{"formula": "Ge2HfN4", "sg": "Cc", "case": "under biaxial strain of +0.5% in the (100) plane", "xc": "PBEsol", "calculated direct band gap [eV]": 1.530}
{"formula": "BaAl2SnO6", "sg": "R32", "xc": "HSE06@PBE", "calculated bandgap energy [eV]": 1.68}
{"formula": "Si5C4Ge", "sg": "Imm2", "case": "under biaxial strain of -1.5% in the (001) plane", "xc": "PET-OMat-S (machine-learned potential)", "volume per atom [Å³/atom]": 11.8}
{"formula": "Ti3HfO8", "sg": "C222", "case": "under biaxial strain of -3% in the (100) plane", "xc": "PBEsol", "E_strain [meV per atom]": 14.81, "direction-averaged in-plane stress σip (positive for tension) [GPa]": -6.377}
{"formula": "WTa3Hf2C6", "sg": "Cm", "xc": "MACE-MPA-0 (machine-learned potential)", "remark": "without LO-TO splitting", "highest-frequency Γ mode without LO–TO splitting [cm⁻¹]": 732}
{"formula": "demicheleite-(Br) (bismuth sulfobromide)", "sg": "Pnma", "case": "under biaxial strain of +1.5% in the (100) plane", "xc": "PBE+D3(BJ)", "conduction-band effective mass [m_0]": 0.40}
{"formula": "Sn3Ge3Si2", "sg": "Pmm2", "case": "+1% uniaxial strain along [010]", "xc": "PBEsol", "E_strain [meV per atom]": 0.742, "uniaxial stress (tension positive) [GPa]": 0.968}
{"formula": "CaTiO3 (calcium titanate)", "sg": "P4mm", "case": "same cell size and shape as SrTiO3", "xc": "HSE06+D3(BJ)", "calculated direct band gap [eV]": 4.246, "measured": "unstrained CaTiO3 (orthorhombic perovskite, Pnma): smallest direct gap = 3.5 eV (Gamma-Gamma, approximate)"}
{"formula": "Na6AsPSe8", "sg": "P-4", "case": "-1.5% biaxial strain in the (001) plane", "xc": "PBEsol", "unit cell dimension a [Å]": 7.146, "lattice parameter c [Å]": 7.389, "density ρ [g/cc]": 3.854, "nearest-neighbor distance averaged over all atoms [Å]": 2.535, "minimum distance from P to its nearest neighbors [Å]": 2.230, "longest P–X distance (X = first-shell neighbor) [Å]": 2.230}
{"formula": "NiPt2TiSi4", "sg": "Pm", "xc": "PBEsol", "near-Fermi-level density of states (DOS, window half-width ≈ 0.2 eV) [states/eV per atom]": 0.577}
{"formula": "SnGe", "sg": "F-43m", "xc": "r2SCAN", "remark": "doubtful", "near-Fermi-level density of states (DOS, window half-width ≈ 0.2 eV) [states/eV per atom]": 0.015}
{"formula": "TiSiO4 (titanium orthosilicate)", "sg": "C2", "case": "+2% (001) biaxial strain, out-of-plane dimension fixed", "xc": "PBEsol", "remark": "doubtful", "conduction-band effective mass [m_0]": 7.24}
{"formula": "TiRuNi2Si8", "sg": "Cmmm", "case": "at 16 GPa", "xc": "PBEsol", "unit cell dimension a [Å]": 6.744, "lattice parameter b [Å]": 12.81, "lattice parameter c [Å]": 3.591, "density ρ [g/cc]": 5.258, "nearest-neighbor distance averaged over all atoms [Å]": 2.299, "minimum distance from Ti to its nearest neighbors [Å]": 2.481}
{"formula": "In6AlGaSe8", "sg": "Amm2", "case": "on the lattice of In6AlGaTe8", "xc": "r2SCAN", "nearest-neighbor distance averaged over all atoms [Å]": 2.626, "avg. NN distance at the Se site (2 neighbors) [Å]": 2.555}
{"formula": "ZrSiO4 (zirconium silicate)", "sg": "P4/nbm", "case": "shear strain of +4.5% between the [100] and [001] directions", "xc": "PBE", "calculated bandgap energy [eV]": 3.37, "measured": "unstrained ZrSiO4 (amorphous): band gap = 6.0 eV"}
{"formula": "TaV2N3", "sg": "P-6m2", "xc": "LDA", "density ρ [g/cc]": 10.00, "nearest-neighbor distance averaged over all atoms [Å]": 2.076, "unit cell dimension a [Å]": 2.780, "lattice parameter c [Å]": 8.054, "avg. NN distance at the V site (6 neighbors) [Å]": 2.058}